WTeSe (P-6m2) by r²SCAN+rVV10 -> ΔEf -0.30 eV/atom
Sr23SiO24 (Cm) by r2SCAN -> ΔEf -2.89 eV/atom
Sn2Nb2C (P63/mmc) by r2SCAN -> ΔEf -0.33 eV/atom
VNaO3 (R3m) by r²SCAN+U -> ΔEf -2.31 eV/atom [lab value: VNaO3 (monoclinic, C2/c): formation enthalpy = -1145 kJ/mol (298 K)]
rock-salt TlCl (Fm-3m) by r²SCAN+rVV10 -> ΔEf -1.18 eV/atom [lab value: TlCl (Pm-3m): formation enthalpy = -204.1 kJ/mol, or -1.058 eV/atom (298 K)]
In3CaSr2Na3O9 (C2) by r2SCAN -> ΔEf -2.26 eV/atom
VAg2CsSe3S (Ama2) by r2SCAN -> ΔEf -0.78 eV/atom
In3Bi2OF13 (P-1) by r²SCAN+rVV10 -> ΔEf -2.64 eV/atom